Q: What does r2SCAN, for the best-conducting or the mean polarisation give for TiNb3N4 (Pm-3m) (remark: above a zero of ε1 at 3.53 eV that is too damped to count)?
A: The energy of the lowest plasmon for the best-conducting or the mean polarisation is 16.14 eV.

Q: What does r²SCAN give for ordered Mg1.5Zn0.5Au (010) (Cmmm)?
A: The surface energy is 0.88 J/m2.

Task: estimate the r²SCAN result for GdAgTe2 (P-42_1m).
Answer: shear modulus 21 GPa and Young's modulus 54 GPa

Task: estimate the r²SCAN result for the (103) surface of MnCo3Ga4 (P4/mmm).
Answer: work function 4.49 eV